r2SCAN+D3(BJ) predicts that trigonal Zr₂TiSn₂Se₁₀ in P3m1, No. 156 ([11̄00] axis strained uniaxially by -2.4%) has an atomic volume of 25 Å3/atom. AM05 gives tetragonal CoNi₂Ga in P4/mmm, No. 123 a magnetic moment per atom of 0.4 μB per atom. HSEsol predicts that orthorhombic BaGe₆ in Cmcm, No. 63 has a calculated electronic band gap of 0.0 eV. SCAN gives Ru2CoSi in F-43m a magnetic moment per atom of 1.0 μB per atom. PET-OMAD-S+D3(BJ) (machine-learned potential) predicts that triclinic C₃₈H₄₀Cl₆N₆O₂S₂ in P1̄, No. 2 (external pressure of 2 GPa) has a minimum optical phonon frequency ω_min at the Γ point (imaginary modes negative) of 35.76 cm-1. r2SCAN meta-GGA gives tetragonal TaCoRh₆ in P4/mmm, No. 123 an atomic volume of 14 Å3/atom. EAM (force field) predicts that orthorhombic NiCu₅Pd₃ in Imm2, No. 44 has a bulk modulus B of 133 GPa. BEEF-vdW predicts that monoclinic CoCu₇ in P2/m, No. 10 (at the lattice parameters of AgCu₇) has a near-Fermi-level density of states (DOS, window half-width ≈ 0.2 eV) of 0.563 states/eV per atom, an electron spin polarization in an energy window around EF of -48.03 % and a maximum site-projected spin moment of 1.463 μ_B. SevenNet-0 (machine-learned potential) predicts that rhombohedral GaIn₃AlN₅ in R3m, No. 160 has a bulk modulus B of 139 GPa. HSE06 hybrid DFT predicts that rhombohedral W₃VCrN₅ in R3m, No. 160 (external pressure of 3 GPa) (remark: not the ground state) has a near-Fermi-level density of states (DOS, window half-width ≈ 0.2 eV) of 0.259 states/eV per atom, an electron spin polarization in an energy window around EF of 9.12 % and a maximum site-projected spin moment of 2.575 μ_B. DFT (PBEsol) gives Cd4ZnSTe4 in Cm a calculated electronic band gap of 0.6 eV. LC-ωPBE+SOC gives rhombohedral Ba₂AuP in R3m, No. 160 a calculated electronic band gap of 5.2 eV. optB88-vdW predicts that InGa3Al4N2As6 in Cm (on the lattice of InGa3Al4N2P6) has a near-Fermi-level density of states (DOS, window half-width ≈ 0.4 eV) of 0.075 states/eV per atom. optPBE-vdW predicts that monoclinic Re₄Se₃Te₅ in Cm, No. 8 (remark: doubtful: it includes the strain energy of another functional's geometry) has an enthalpy of formation of 0.0 eV per atom. HSE06+D3 gives triclinic C₃H₃N₇O₃ in P1̄, No. 2 a largest H–ligand distance in the first coordination shell of 1.090 Å. optB88-vdW gives tetragonal HgGaSe₂ in I4/mcm, No. 140 a near-Fermi-level density of states (DOS, window half-width ≈ 0.2 eV) of 0.414 states/eV per atom. r2SCAN meta-GGA predicts that orthorhombic Zr₃GaN in Cmcm, No. 63 has a near-Fermi-level density of states (DOS, window half-width ≈ 0.2 eV) of 0.528 states/eV per atom. HSE06 hybrid DFT gives orthorhombic La₃Ni₂Ge₂ in Immm, No. 71 a calculated electronic band gap of 0.0 eV. rVV10 predicts that orthorhombic AgCuCoSn in Pmmm, No. 47 has an enthalpy of formation of 0.2 eV per atom. vdW-DF-C09 gives cubic Pb₃ZnSe₄ in P4̄3m, No. 215 a calculated electronic band gap of 0.0 eV. r2SCAN meta-GGA predicts that NbW2Mo4 in C2/m (-0.8% uniaxial strain along [001]) has a near-Fermi-level density of states (DOS, window half-width ≈ 0.2 eV) of 0.449 states/eV per atom and a longitudinal stress in uniaxial tension (+) or compression (−) of -2.455 GPa. r2SCAN meta-GGA gives rhombohedral Ta₇V in R3̄m, No. 166 a mass per unit volume of 15.58 g cm⁻³, an avg. NN distance rNN of 2.796 Å, an a of 4.625 Å, a lattice parameter c of 22.74 Å and a mean bond length between the V site and its 8 nearest neighbours of 2.807 Å. HSE06+D3(BJ) gives triclinic C₈H₂₈F₆N₂O₄V₂ in P1̄, No. 2 (external pressure of 0.5 GPa) a magnetic moment per atom of 0.0 μB per atom. DFT (PBEsol) gives trigonal V₂Ru in P3̄m1, No. 164 an enthalpy of formation of -0.2 eV per atom.